Q: What does r2SCAN+U give for CoBa2Si2O7 in P-42_1m, #113?
A: The E_f is -3.0 eV/atom.

Q: What does r2SCAN+rVV10 give for Cs5Rb3Ca4Cl16 in P4mm?
A: The net spin moment is 0.0 μ_B/atom.

Task: estimate the r2SCAN+U fit to orders result for VCrO3F in Amm2, #38.
Answer: magnon band width W_mag (fit to spin configurations) 228 meV, Curie-Weiss temperature from energy mapping 148 K and spin-wave stiffness D from energy mapping 116 meV Å²

Q: What does r2SCAN meta-GGA give for NiLu2BaO5 in Immm, #71?
A: The crystal density is 8.81 g/cm³, the E_hull (compound itself excluded from the hull) is 28 meV per atom and the atomization energy per atom is 6.32 eV/atom.

Q: What does r2SCAN+rVV10 give for NbOF3 in P-42_1m, #113?
A: The theoretical Eg (direct) is 4.50 eV.

Q: What does r2SCAN meta-GGA give for KLiNi2O4 in C2/m?
A: The crystal density is 4.75 g/cm³, the E_hull (compound itself excluded from the hull) is 64 meV per atom and the atomization energy per atom is 4.27 eV/atom.

Task: estimate the DFT (PBE) result for LiBe2GaS4 in Pc.
Answer: theoretical bandgap energy 2.9 eV

Task: estimate the r2SCAN meta-GGA result for ScTaAl4 in F-43m.
Answer: net spin moment 0.0 μ_B/atom

Task: estimate the r2SCAN+rVV10 result for CaAl2Se4 in Cccm.
Answer: theoretical bandgap energy 3.5 eV

Q: What does r2SCAN+U give for V2CoK2O7 in P-42_1m, #113?
A: The E_f is -2.3 eV/atom.

Task: estimate the r2SCAN meta-GGA result for cubic Laves phase YCo2 in Fd-3m.
Answer: largest atomic magnetic moment 1.47 μ_B, μ_0M_s 0.50 T, magnitude of the spin polarisation of the Fermi-level density of states 75 % and energetic preference for ferromagnetism over the lowest-lying alternative ordering 35 meV per magnetic atom
Experiment gives YCo2 (amorphous) a saturation moment per atom of 1.07 μB (approximate, moment per Co atom).

Q: What does r2SCAN meta-GGA give for AgPtLa in Pnma, #62?
A: The net spin moment is 0.0 μ_B/atom.